Compound & Case & Method & Remark & Excess normal force per unit width per face along the 5.36 Å cell edge (positive in tension) [N/m] & Excess in-plane normal force per unit width per face perpendicular to the 5.36 Å cell edge (positive in tension) [N/m] & Excess shear stress per face along the 5.36 Å cell edge (absolute value) [N/m] \\
\hline
T-phase (P42/nmc) ZrO2 (100) film with 8 layers of metal ions and vacuum on both sides & orientation referred to a 3.6 Å × 3.6 Å × 5.2 Å cell, in-plane strain εxx = εyy = +3%, uncovered faces & r2SCAN+rVV10 & not checked against measurements; the film left that phase as it relaxed, and what it became depends on the search & -5.95 & 8.61 & 0.04 \\